Simulation summary

fluorinated (-111) facet of m-HfO2 carrying 18.3 F per square nanometre, reaction Hf* + 4 F* + 3 CH3SH(g) → Hf vacancy + HfF(SCH3)3(g) + 3 HF(g) at a top Hf atom (originally bonded to 6 F; already out on the surface, 6.3 Å from its lattice site), reconstructed surface, 1.31 nm² cell
functional: r2SCAN+rVV10
remark: this method missed its lab check on which materials etch; the surface has many rebuilt forms, and lower ones may exist; the surface is metastable, as it has a lower form
overall energy of reaction per atom etched: 5.31 eV